amorphous InGaZnO4 of low density (5.24 g/cm³), O atom (bonded to 2 In and 1 Ga; 2.58 Å from the defect) at interstitial H (charge -1; as H on metal; nearest metals Ga at 1.6 Å, In at 2.0 Å, Ga at 2.9 Å, Ga at 3.1 Å and Ga at 3.1 Å); HSE06 on r²SCAN geometries (remark: such values missed their lab check; a learned potential made the glass; usually not the lowest form at this charge); ¹⁷O quadrupolar coupling constant C_Q: 5.59 MHz